DFT results

According to r2SCAN+rVV10, monoclinic Tl3ScPu2Se6 in #12 has a magnitude of the spin contribution to the plutonium magnetic moment in the presence of SOC of 4.63 Bohr magnetons.